First-principles data

We ran PBEsol on the Pt3Fe2Mo (110) surface (P4/mmm, tetragonal) (7.6 Å film) and found that its vacuum work function is 5.0 eV.

We ran r2SCAN on Pd3Cu3TiY (Pm, monoclinic) and found that its DOS within ~0.4 eV of E_F is 0.547 states/eV per atom.

When the (100) surface of HfW2TiO8 (Imm2) (10.1 Å film) is calculated with BEEF-vdW, the DOS within ~0.2 eV of E_F is 0.335 states/eV per atom.

We ran HSE03 on the Cu3Ag (110) surface (P4/mmm, tetragonal) (11.4 Å film) and found that its vacuum work function is 4.2 eV.

We ran HSE06+D3 on BiYO2I2 (P4mm, tetragonal) and found that its unit-cell edge length a is 3.938 Å, its lattice parameter c is 9.443 Å, its D_calc is 6.619 g/cm³, its ⟨d_NN⟩ is 2.628 Å and its average layer-to-layer distance is 9.443 Å.

We ran PBEsol on Te_Sb in BaMg2SbBi (P3m1, trigonal) (1 in 9) and found that its theoretical widest gap in the density of states around E_F is 0.764 eV and its theoretical energy gap between occupied and unoccupied states is 0.000 eV.

We ran LDA on the TlO3Cl (11-20) surface (R3m, rhombohedral) (8.9 Å film) and found that its E_vac − E_CBM is 3.0 eV.

When MnInAl2Zn2S8 (C2/m, monoclinic) is calculated with PBEsol, the V/N is 19 Å³ per atom.

When neutral V_Ga (next to 3 P and 1 Sb) in Ga4P2AsSb (Pm, monoclinic) (32-atom cell) is calculated with r2SCAN, the mean outward relaxation of the nearest neighbours around the defect is -0.183 Å and the largest host-atom relaxation distance is 0.719 Å.

When Zr2Hf2Mg3SrSb8 (C2/m, monoclinic) is calculated with HSE06 (remark: doubtful: it includes the strain energy of another functional's geometry), the ΔE_f is -0.6 eV atom⁻¹.

We ran r2SCAN+rVV10 on a sheet of Bi2Se2Te (R3m) (2 layers) (remark: doubtful) and found that its E_vac − E_CBM is 4.5 eV.

When CaGaBSnO6 (R3, rhombohedral) is calculated with SevenNet-0 (machine-learned potential) (remark: doubtful: the cell and its end members may not have kept one structure), the excess enthalpy over a mechanical mixture of R-3 CaB2SnO6 and R-3 CaGa2SnO6 is 107.8 meV per atom.

We ran PET-OMat-S (machine-learned potential) on Cu4Pd (C2/m, monoclinic) (remark: without LO-TO splitting) and found that its highest Γ-point phonon frequency is 218 cm-1.

When Au_Pt (next to 2 Co and 10 Pt) in Pt5Co (P-62m, hexagonal) (1 in 30) is calculated with r2SCAN, the unit-cell edge length a is 4.772 Å, the lattice parameter c is 4.550 Å, the avg. dopant–NN distance (12 neighbors) is 2.790 Å and the volume change per atom is 0.546 %.

We ran r2SCAN+rVV10 on Ag_Sn in hexagonal SnNi3 (1 in 6) and found that its DOS within ~0.4 eV of E_F is 1.086 states/eV per atom.

We ran PBEsol on CrRh3As4 (Pm, monoclinic) and found that its unit-cell edge length a is 5.530 Å, its b lattice parameter is 3.573 Å, its lattice parameter c is 6.070 Å, its D_calc is 9.143 g/cm³, its ⟨d_NN⟩ is 2.422 Å and its mean bond length at the Cr site for 10-fold coordination is 2.641 Å.

When the Ga2Co3Ge2 (100) surface (Immm, orthorhombic) (9.7 Å film) is calculated with HSE06, the vacuum work function is 4.8 eV.

When the (001) surface of MoCoNi2 (Cmcm) (8.3 Å film) is calculated with PBEsol, the specific surface energy is 2.6 J/m^2.

When Cd substituting for Sr in infinite-layer SrCuO2 (P4/mmm) (1 in 8) is calculated with PBEsol, the unit-cell edge length a is 3.877 Å, the lattice parameter c is 3.384 Å, the avg. dopant–NN distance (8 neighbors) is 2.516 Å and the volume change per atom is -1.548 %.

When Ta_Ti in RuTi2 (I4/mmm, tetragonal) (1 in 18) is calculated with PBEsol, the substitutional energy is 0.1 eV.

We ran AM05 on Bi_Se (site 1 of 6) in Cd4Se3Te (P3m1, trigonal) (1 in 18) (remark: doubtful) and found that its total magnetic moment per cell is 0.393 μB and its maximum spin magnetic moment on a single atom is 0.145 μB.

When Si_Fe in FeB (iron monoboride) (Cmcm, orthorhombic) (1 in 12) is calculated with PBEsol, the DOS within ~0.4 eV of E_F is 0.661 states/eV per atom, the spin polarization around the Fermi energy is -33.04 %, the total magnetic moment per cell is 7.409 μB and the maximum spin magnetic moment on a single atom is 0.983 μB.

When the AuPd8 (100) surface (I4/mmm, tetragonal) (4.1 Å film) is calculated with r2SCAN, the ⟨d_NN⟩ is 2.663 Å, the slab thickness between the outermost nuclei is 2.635 Å and the minimum interatomic distance is 2.607 Å.

We ran OFR2 on Ru3Ni3GeSi2 (P-62m) and found that its DOS within ~0.4 eV of E_F is 0.754 states/eV per atom.

When the AgBa2 (10-10) surface (P-3m1, trigonal) (16.4 Å film) is calculated with PBEsol+D3(BJ)+SOC, the DOS within ~0.2 eV of E_F is 0.996 states/eV per atom.

We ran GAM on the InAgSr3 (001) surface (Cmcm, orthorhombic) (11.3 Å film) (remark: doubtful: it includes the strain energy of another functional's geometry) and found that its specific surface energy is 0.5 J/m^2.

When CuAuCa2P2 (P-6m2, hexagonal) is calculated with PBEsol, the DOS within ~0.4 eV of E_F is 0.267 states/eV per atom.

We ran PBEsol on the Sn3AuBa (100) surface (I4mm, tetragonal) (5.0 Å film) and found that its vacuum work function is 4.0 eV.

When Sn2GeSi (P-3m1, trigonal) is calculated with HSE06, the DOS within ~0.4 eV of E_F is 0.166 states/eV per atom.

When the CuPdPtHf (100) surface (I-4m2, tetragonal) (9.9 Å film) is calculated with r2SCAN+SOC, the DOS within ~0.2 eV of E_F is 0.646 states/eV per atom.

We ran MS0 on the AuCsSe2S (001) surface (C2/c, monoclinic) (10.6 Å film) and found that its ionisation energy is 5.1 eV.

We ran r2SCAN+SOC on neutral Mo_Ru in AlIrRuMo5 (Pmm2, orthorhombic) (32-atom cell, from the pure elements) (remark: doubtful: it includes the strain energy of another functional's geometry) and found that its defect formation energy is 0.0 eV.